formula; case; functional; remark; estimated kinetic energy of outward center-of-mass motion of escaped Si(OH) for a recoil of 7.605 eV [eV]; estimated kinetic energy of outward center-of-mass motion of escaped Si(OH) for a recoil of 8.288 eV [eV]
Si0.5Ge0.5(100) with OH on each dimer's Si and H on its Ge, alternating sides along the row; recoil ejection of Si(OH) from the surface, kick along the outward normal to the group Si(OH) as a whole, which has 3 Si-Ge bonds to the surface and whose Si lies 2.10 Å below the highest atom, 1.22 nm² cell at 0 K; r2SCAN molecular dynamics; not checked against measurements; 0.36; 1.16